First-principles data

[transition-state theory on PBEsol] Zn/Pd(111) (single adatom, B step, triangular microfacet) (remark: the same calculation in r2SCAN+rVV10 missed its lab check on barriers; the program warned about an electronic state): per-path rate constant for hopping along the foot of the step at 25 °C = 1.7e+07 s⁻¹, per-path rate constant for hopping along the foot of the step at 100 °C = 1.8e+08 s⁻¹, per-path rate constant for hopping along the foot of the step at 250 °C = 2.6e+09 s⁻¹, per-path rate constant for hopping along the foot of the step at 400 °C = 1.2e+10 s⁻¹
[r2SCAN+rVV10//rev-vdW-DF2] N adatom layer on the (100) face of iridium, 1.19 nm² cell: E_f per adsorbate at 0.8 nm⁻² (average, referenced to N2(g)) = -0.28 eV, E_f per adsorbate at 5.0 nm⁻² (average, referenced to N2(g)) = -0.31 eV, E_f per adsorbate at 6.7 nm⁻² (average, referenced to N2(g)) = -0.28 eV
[r2SCAN+rVV10] clean InP(110), etch step *InCl2 + Cl2(g) → *InCl2-Cl + Cl (on 1 P), where Cl is shared with In (Cl2 splitting its Cl-Cl bond; once the site has reacted with 2 Cl2), 1.47 nm² cell (remark: not checked against measurements; the reference surface relaxed to a lower form): ΔE_rxn (separated reactants → product) = -2.75 eV
[r2SCAN+rVV10//rev-vdW-DF2] the reaction Co(Me-amd)2(g) + 4 HCOOH(g) → Co(s) + 4 HCN(g) + 8 CO(g) + 11 H2(g), Me-amd: N,N'-dimethylacetamidinate (remark: this method missed its lab check, putting depositions too far uphill): electronic energy of reaction = 18.05 eV, free energy of reaction, ΔG_r, at 200 °C and a partial pressure of 1 bar for each gas = 3.42 eV, free energy of reaction, ΔG_r, at 300 °C and a partial pressure of 1 bar for each gas = 0.98 eV, free energy of reaction, ΔG_r, at 400 °C and a partial pressure of 1 bar for each gas = -1.47 eV